Simulation summary

Formula & Space group & Theory & Result \\
\hline
CrMo$_4$W$_5$ & P4/mmm & r²SCAN & 5d-projected electron count per W site in the occupied bands 4.8; occupied W 5d band centre relative to E$_F$ -3.08 eV; 4d-projected electron count per Mo site in the occupied bands 5.3; occupied Mo 4d band centre relative to E$_F$ -3.05 eV; 3d-projected electron count per Cr site in the occupied bands 5.2; occupied Cr 3d band centre relative to E$_F$ -2.24 eV \\
Mn11Si5 & Pm-3m & r²SCAN & 3d-projected electron count per Mn site in the occupied bands 6.0; occupied Mn 3d band centre relative to E$_F$ -2.42 eV; 3p-projected electron count per Si site in the occupied bands 3.0; occupied Si 3p band centre relative to E$_F$ -4.79 eV \\
YbTc2O8 & P-3m1 & r2SCAN+rVV10 & 5d-projected electron count per Yb site in the occupied bands 0.9; occupied Yb 5d band centre relative to E$_F$ -6.07 eV; 4f-projected electron count per Yb site in the occupied bands 13.5; occupied Yb 4f band centre relative to E$_F$ -0.74 eV; 4d-projected electron count per Tc site in the occupied bands 4.2; occupied Tc 4d band centre relative to E$_F$ -7.46 eV \\
Ga$_2$Mn$_5$V & I4/mmm & r²SCAN & 3d-projected electron count per V site in the occupied bands 4.0; occupied V 3d band centre relative to E$_F$ -2.05 eV; 3d-projected electron count per Mn site in the occupied bands 5.6; occupied Mn 3d band centre relative to E$_F$ -3.24 eV; 4s-projected electron count per Ga site in the occupied bands 1.3; occupied Ga 4s band centre relative to E$_F$ -7.24 eV \\
Au$_2$PdTe$_4$ & Imma & r2SCAN+rVV10 & 4d-projected electron count per Pd site in the occupied bands 9.1; occupied Pd 4d band centre relative to E$_F$ -3.96 eV; 5d-projected electron count per Au site in the occupied bands 9.6; occupied Au 5d band centre relative to E$_F$ -4.66 eV; 5s-projected electron count per Te site in the occupied bands 1.9; occupied Te 5s band centre relative to E$_F$ -11.68 eV \\
Ba$_3$CaCu$_6$La$_2$O$_{13}$ & Cm & r2SCAN+U & 5p-projected electron count per Ba site in the occupied bands 5.9; barycentre of the filled part of the Ba 5p band referenced to the valence band edge E$_v$ -11.31 eV; 5d-projected electron count per La site in the occupied bands 1.2; barycentre of the filled part of the La 5d band referenced to the valence band edge E$_v$ -3.09 eV; 4f-projected electron count per La site in the occupied bands 0.2; barycentre of the filled part of the La 4f band referenced to the valence band edge E$_v$ -1.97 eV \\
Br$_2$CuFe$_2$I$_6$ & P$\bar{1}$ & r2SCAN+U+rVV10 & 4p-projected electron count per Br site in the occupied bands 5.4; barycentre of the filled part of the Br 4p band referenced to the valence band edge E$_v$ -1.64 eV \\
Cu$_2$MnTe$_2$ & F$\bar{4}$3m & r²SCAN & 5p-projected electron count per Te site in the occupied bands 4.8; barycentre of the filled part of the Te 5p band referenced to the valence band edge E$_v$ -3.78 eV \\
Ge$_2$MgRh$_2$Sr & P4mm & r²SCAN & 4d-projected electron count per Rh site in the occupied bands 8.5; occupied Rh 4d band centre relative to E$_F$ -3.06 eV; 4s-projected electron count per Ge site in the occupied bands 1.6; occupied Ge 4s band centre relative to E$_F$ -9.04 eV; 4p-projected electron count per Ge site in the occupied bands 3.2; occupied Ge 4p band centre relative to E$_F$ -3.33 eV \\
Bi6GaO12 & R-3 & r²SCAN & 6s-projected electron count per Bi site in the occupied bands 1.7; occupied Bi 6s band centre relative to E$_F$ -8.52 eV; 6p-projected electron count per Bi site in the occupied bands 1.3; occupied Bi 6p band centre relative to E$_F$ -4.18 eV; 4s-projected electron count per Ga site in the occupied bands 0.5; occupied Ga 4s band centre relative to E$_F$ -5.94 eV \\
Mg2RhAu3 & Pm & r²SCAN & 4d-projected electron count per Rh site in the occupied bands 8.8; occupied Rh 4d band centre relative to E$_F$ -1.58 eV; 5d-projected electron count per Au site in the occupied bands 9.8; occupied Au 5d band centre relative to E$_F$ -4.76 eV \\
Na3Ce3SnS8 & R-3m & r2SCAN+rVV10 & 3p-projected electron count per S site in the occupied bands 4.7; occupied S 3p band centre relative to E$_F$ -2.89 eV \\
Cl$_8$FrPd$_2$ & P2/m & r2SCAN+rVV10 & 4d-projected electron count per Pd site in the occupied bands 8.4; occupied Pd 4d band centre relative to E$_F$ -3.39 eV; 3p-projected electron count per Cl site in the occupied bands 5.3; occupied Cl 3p band centre relative to E$_F$ -2.08 eV \\
Ba$_2$Sb$_2$Zn & Cmc2$_1$ & r2SCAN+rVV10 & 5p-projected electron count per Ba site in the occupied bands 6.0; barycentre of the filled part of the Ba 5p band referenced to the valence band edge E$_v$ -13.59 eV; 3d-projected electron count per Zn site in the occupied bands 10; barycentre of the filled part of the Zn 3d band referenced to the valence band edge E$_v$ -7.18 eV; 5s-projected electron count per Sb site in the occupied bands 1.8; barycentre of the filled part of the Sb 5s band referenced to the valence band edge E$_v$ -8.61 eV \\
Tl4BiSc3Te8 & R-3m & r2SCAN+rVV10 & 3d-projected electron count per Sc site in the occupied bands 1.6; barycentre of the filled part of the Sc 3d band referenced to the valence band edge E$_v$ -2.86 eV; 5s-projected electron count per Te site in the occupied bands 1.8; barycentre of the filled part of the Te 5s band referenced to the valence band edge E$_v$ -11.54 eV; 5p-projected electron count per Te site in the occupied bands 4.6; barycentre of the filled part of the Te 5p band referenced to the valence band edge E$_v$ -3.00 eV \\
Ba$_2$GaInO$_5$ & Cmc2$_1$ & r²SCAN & 4s-projected electron count per Ga site in the occupied bands 0.5; barycentre of the filled part of the Ga 4s band referenced to the valence band edge E$_v$ -5.24 eV; 4p-projected electron count per Ga site in the occupied bands 0.8; barycentre of the filled part of the Ga 4p band referenced to the valence band edge E$_v$ -3.12 eV; 2p-projected electron count per O site in the occupied bands 5.1; barycentre of the filled part of the O 2p band referenced to the valence band edge E$_v$ -1.49 eV \\
P$_4$SY$_5$ & I4/m & r²SCAN & 4d-projected electron count per Y site in the occupied bands 2.0; 3p-projected electron count per P site in the occupied bands 4.0; occupied P 3p band centre relative to E$_F$ -2.97 eV; 3p-projected electron count per S site in the occupied bands 4.7; occupied S 3p band centre relative to E$_F$ -4.80 eV \\
CsNpO$_6$W & Imma & r2SCAN+U & 5p-projected electron count per Cs site in the occupied bands 6.0; barycentre of the filled part of the Cs 5p band referenced to the valence band edge E$_v$ -7.56 eV; 6d-projected electron count per Np site in the occupied bands 1.6; barycentre of the filled part of the Np 6d band referenced to the valence band edge E$_v$ -3.96 eV; 5f-projected electron count per Np site in the occupied bands 3.5; barycentre of the filled part of the Np 5f band referenced to the valence band edge E$_v$ -1.63 eV \\
NaSbSe$_3$Zn & P2$_1$/m & r2SCAN+rVV10 & 3d-projected electron count per Zn site in the occupied bands 10; barycentre of the filled part of the Zn 3d band referenced to the valence band edge E$_v$ -6.47 eV; 5s-projected electron count per Sb site in the occupied bands 1.9; barycentre of the filled part of the Sb 5s band referenced to the valence band edge E$_v$ -8.06 eV; 5p-projected electron count per Sb site in the occupied bands 2.4; 4p-projected electron count per Se site in the occupied bands 4.8 \\
Cl$_8$H$_2$LiPu & P$\bar{1}$ & r2SCAN+rVV10 & 6d-projected electron count per Pu site in the occupied bands 2.5; 5f-projected electron count per Pu site in the occupied bands 4.8; barycentre of the filled part of the Pu 5f band referenced to the valence band edge E$_v$ -1.29 eV; 1s-projected electron count per H site in the occupied bands 0.4; barycentre of the filled part of the H 1s band referenced to the valence band edge E$_v$ -4.84 eV; 3p-projected electron count per Cl site in the occupied bands 5.3 \\
Ba$_2$O$_{10}$P$_2$Pu & C2/m & r2SCAN+U & 5p-projected electron count per Ba site in the occupied bands 5.9; barycentre of the filled part of the Ba 5p band referenced to the valence band edge E$_v$ -10.21 eV; 6d-projected electron count per Pu site in the occupied bands 1.6; barycentre of the filled part of the Pu 6d band referenced to the valence band edge E$_v$ -3.90 eV; 5f-projected electron count per Pu site in the occupied bands 4.8; barycentre of the filled part of the Pu 5f band referenced to the valence band edge E$_v$ -1.87 eV \\
C$_{12}$H$_{30}$IKN$_6$O$_6$ & R$\bar{3}$ & r2SCAN+rVV10 & 3p-projected electron count per K site in the occupied bands 6.0; barycentre of the filled part of the K 3p band referenced to the valence band edge E$_v$ -11.20 eV; 2p-projected electron count per C site in the occupied bands 2.6; barycentre of the filled part of the C 2p band referenced to the valence band edge E$_v$ -5.32 eV; 2p-projected electron count per O site in the occupied bands 4.8; barycentre of the filled part of the O 2p band referenced to the valence band edge E$_v$ -3.48 eV \\
CsCuS$_6$ & P$\bar{1}$ & r2SCAN+rVV10 & 5p-projected electron count per Cs site in the occupied bands 6.0; barycentre of the filled part of the Cs 5p band referenced to the valence band edge E$_v$ -8.79 eV; 3d-projected electron count per Cu site in the occupied bands 9.7; barycentre of the filled part of the Cu 3d band referenced to the valence band edge E$_v$ -2.17 eV; 3p-projected electron count per S site in the occupied bands 4.3; barycentre of the filled part of the S 3p band referenced to the valence band edge E$_v$ -4.35 eV \\
AlFe$_{14}$Si & P4/mmm & r²SCAN & 3d-projected electron count per Fe site in the occupied bands 6.8; occupied Fe 3d band centre relative to E$_F$ -2.49 eV; 3p-projected electron count per Al site in the occupied bands 2.8; occupied Al 3p band centre relative to E$_F$ -3.77 eV; 3p-projected electron count per Si site in the occupied bands 3.3; occupied Si 3p band centre relative to E$_F$ -4.50 eV \\